Simulation summary

At the HSE06-D3(BJ)//r2SCAN+rVV10 level, the reaction O-GaEt2* + H2O → O-GaEt(OH)* + C2H6 (co-reactant's ligand exchange; following O-H* + GaEt3 → O-GaEt2* + C2H6; the grafted Ga is bonded to one O and one OH of the surface) on hydroxylated (101) surface of α-cristobalite SiO2, 4.9 OH nm⁻², all single silanols (1.63 nm² cell) (remark: not checked against measurements) shows an adsorption energy before reaction (negative if bound) of -0.90 eV, a reaction energy (from the separated reactants to the separated products) of -0.67 eV, a reaction energy (from the separated reactants to the separated products, at the best site found) of -1.10 eV, a reaction energy (from the separated reactants to the adsorbed products, before desorption) of -0.87 eV and a desorption energy of the gaseous product of 0.20 eV.
According to HSE06-D3(BJ)//r2SCAN+rVV10, the etch step (*Si)2(*SiH)SiH + HBr(g) → (*Si)(*SiH)SiHBr + *SiH (HBr breaking the Si-Si back bond) on Si(100)-(2×1):H with one H on each dimer atom (1.18 nm² cell) (remark: not checked against measurements) has an adsorption energy before reaction (negative if bound) of -0.25 eV and a reaction energy (from the separated reactants to the product) of -0.29 eV.
At the rev-vdW-DF2//r2SCAN+rVV10 level, the reaction H2(g) + Cl* → H* + HCl(g) (exchange with a surface group; the two bonds swap partners) at a surface Ge atom next to Si on Cl-terminated Si(001)-(2×1) (2.36 nm² cell) (remark: not checked against measurements) shows an adsorption energy before reaction (negative if bound) of -0.04 eV.